indium gallium oxide (amorphous, 1 In per 2 Ga), In atom (bonded to 5 O; to 6 O without the defect; 3.50 Å from the defect) at an O vacancy (charge +2; the missing O was bonded to 1 In and 2 Ga; nearest metals Ga at 2.1 Å, Ga at 2.4 Å, Ga at 2.8 Å, In at 3.2 Å and Ga at 3.4 Å) by r2SCAN (remark: not checked against measurements; a learned potential made the glass; includes a lasting rearrangement of the glass; without the cell's charged background, about 0.2 eV higher per unit of positive charge; with the core hole its sign may differ) → initial-state contribution to the In 1s binding energy shift from the average over In atoms in the defect-free film 0.39 eV, initial-state ΔBE(In 1s) vs. the same atom without the defect 0.21 eV